Simulation summary

MgScVS4 (Imma) by r2SCAN -> dNN(Mg–S) 2.43 Å, dNN(V–S) 2.45 Å, dNN(Sc–S) 2.57 Å
orthorhombic OSe3Sn4 (Pmn21, orthorhombic) by r2SCAN+rVV10 -> average QTAIM atomic volume of Sn 25.5 Å^3, average QTAIM atomic volume of O 15.1 Å^3, average QTAIM atomic volume of Se 33.6 Å^3
monoclinic AuGe3La2 (C2/m, monoclinic) by r2SCAN -> density of states at the Fermi level 0.49 per eV per atom
monoclinic MgS3SbTl (P21/m, monoclinic) by HSE06 -> calculated electronic band gap 2.02 eV
orthorhombic As2BaIr (Cmcm, orthorhombic) by r2SCAN -> As 4p orbital occupancy per atom 3.8, mean energy of the filled arsenic 4p states measured from the Fermi level -3.42 eV
orthorhombic NbRhV2 (Ama2, orthorhombic) by r2SCAN -> formation enthalpy -0.30 eV/atom
K2Li(SCN)3 (Pna21) by r2SCAN -> electron effective mass 3.90 m_0
orthorhombic ordered Mg0.5Zn0.5Ag (Imm2, orthorhombic) by r2SCAN -> abs(CQ) for Zn 0.947 MHz, highest nuclear quadrupole resonance frequency of zinc 0.284 MHz
tetragonal La2MnNZn (P4/mmm, tetragonal) by r2SCAN with spin–orbit coupling -> magnetocrystalline anisotropy constant -0.36 MJ/m³, magnetic anisotropy energy (MAE) -0.24 meV per magnetic atom
monoclinic FeMn2Pt8 (C2/m, monoclinic) by r2SCAN -> ρλ figure of merit along the worst transport axis 20.8 ×10⁻¹⁶ Ω m², degree of spin polarization of the current 27 %
Sn5Te4S (I4/mmm) by r2SCAN+rVV10 -> dNN(Sn–S) 2.86 Å, dNN(Sn–Te) 3.09 Å
Rb2CdPb (Cmcm) by r2SCAN -> r²SCAN energy gap without spin-orbit interaction 0.30 eV
GaAlO3 (Pna21) by r2SCAN -> Ga 4s orbital occupancy per atom 0.5, band center ε_4s − E_VBM of occupied Ga states -5.73 eV, Ga 4p orbital occupancy per atom 0.7, band center ε_4p − E_VBM of occupied Ga states -3.57 eV, Al 3p orbital occupancy per atom 0.6, band center ε_3p − E_VBM of occupied Al states -3.84 eV
orthorhombic Al3Ba2Pd4 (Cmce, orthorhombic) by r2SCAN -> CIELAB lightness L* 75, a* (CIELAB colour) 3, CIELAB b* 3, CIE 1976 a,b chroma 4
trigonal BaO6TaU (P-31c, trigonal) by r2SCAN+U -> dNN(Ta–O) 2.00 Å, dNN(U–O) 2.15 Å, dNN(Ba–O) 2.73 Å
rhombohedral BaCu2In (R-3m, rhombohedral) by r2SCAN -> Ba 5p orbital occupancy per atom 6.0, mean energy of the filled barium 5p states measured from the Fermi level -14.09 eV, Cu 3d orbital occupancy per atom 9.8, mean energy of the filled copper 3d states measured from the Fermi level -2.98 eV, In 5s orbital occupancy per atom 1.4, mean energy of the filled indium 5s states measured from the Fermi level -5.94 eV
trigonal As2CoMn (P-3m1, trigonal) by r2SCAN -> Mn 3d PDOS at EF (states/eV/Mn atom) 0.22, Co 3d PDOS at EF (states/eV/Co atom) 0.37, As 4s PDOS at EF (states/eV/As atom) 0.039, As 4p PDOS at EF (states/eV/As atom) 0.26
tetragonal CrO4Rh (I41md, tetragonal) by r2SCAN+U -> Cr 3d orbital occupancy per atom 4.0, mean energy of the filled chromium 3d states measured from the Fermi level -3.26 eV, Rh 4d orbital occupancy per atom 6.9, mean energy of the filled rhodium 4d states measured from the Fermi level -3.45 eV, O 2p orbital occupancy per atom 4.8, mean energy of the filled oxygen 2p states measured from the Fermi level -4.03 eV
rhombohedral Au3Bi2K3 (R-3m, rhombohedral) by r2SCAN+rVV10 -> bismuth electric field gradient (Vzz) 21.6 ×10²¹ V/m², (Vxx − Vyy)/Vzz at the Bi site 0.00, abs(CQ) for Bi 220 MHz, highest nuclear quadrupole resonance frequency of bismuth 36.7 MHz
NaNO (P21/c) by r2SCAN -> average volume per atom 11.6 Å^3/atom
VCo6Al5 (Cmmm) by r2SCAN with spin–orbit coupling -> magnetocrystalline anisotropy constant 0.038 MJ/m³, magnetic anisotropy energy (MAE) 0.0055 meV per magnetic atom
orthorhombic Ca2In2O5 (Ima2, orthorhombic) by r2SCAN shifted to the HSE06 gap -> refractive index at 589 nm for light polarized along a 1.98, RI at 589 nm (along b) 1.97, refractive index along the c axis at 589 nm 1.97
monoclinic KNa3Pa2S6 (C2/m, monoclinic) by r2SCAN shifted to the HSE06 gap -> calculated energy difference ΔE (absorption onset minus band gap) 0.08 eV, threshold energy for direct absorption of 10 per micrometer 4.63 eV, direct contribution to the absorption coefficient at 589 nm 0.65 per μm, ideal solar cell efficiency for a 0.5 μm thick absorber with direct absorption only 17.6 %
tetragonal AuNi2Sc (P4/mmm, tetragonal) by r2SCAN -> absorption cross section per unit volume of a small sphere in water from 400 to 700 nm 10 μm²/μm³, absorption cross section per unit volume of a small sphere in water from 700 to 1350 nm 1.8 μm²/μm³
FeCo3Al2 (P4/mmm) by r2SCAN -> Fe 3d PDOS at EF (states/eV/Fe atom) 0.084, Co 3d PDOS at EF (states/eV/Co atom) 0.23, Al 3p PDOS at EF (states/eV/Al atom) 0.10
trigonal Ca3Ge5O14Zn (P321, trigonal) by r2SCAN -> valence-band separation Ev1 − Ev2 0.00 eV
cubic BaCrLaO6Ti (F-43m, cubic) by r2SCAN+U shifted to the HSE06 gap -> n∞ 2.26, clamped-ion dielectric permittivity ε(∞) 5.12, index of refraction at 589 nm 2.34, Vd 22, threshold energy for direct absorption of 1 per micrometer 4.08 eV, calculated energy difference ΔE (absorption onset minus band gap) 0.76 eV
tetragonal InRh4Sn3Sr2 (P-4m2, tetragonal) by r2SCAN -> second-order elastic constant C11 134 GPa, second-order elastic constant C12 68.3 GPa, second-order elastic constant C13 87.6 GPa, second-order elastic constant C33 131 GPa, second-order elastic constant C44 31.9 GPa, second-order elastic constant C66 35.7 GPa
BaCd2Ti2O7 (Imm2) by r2SCAN -> energy above the hull (EAH) 64 meV per atom, atomisation energy per atom 5.41 eV/atom, mass density 5.53 g/cm^3
tetragonal Cu6FeSe8Ti (P-42m, tetragonal) by r2SCAN -> plasma energy 1.27 eV, square root of the mean-square Fermi velocity 1.81 ×10⁵ m/s, ρ0λ product 59.9 ×10⁻¹⁶ Ω m², minimum plasma energy ħω_p 1.10 eV, ħω_p (max) 1.35 eV, product of resistivity and electron mean free path along the most favourable axis 53.5 ×10⁻¹⁶ Ω m²
C19H11N3 (P-1) by HSE06 -> calculated electronic band gap 2.47 eV
orthorhombic Ba2F2O (Ibam, orthorhombic) by r2SCAN -> b-axis electron effective mass 0.55 m_0, electron m* (∥ a) 0.57 m_0, effective mass of electrons along the crystallographic c axis 0.65 m_0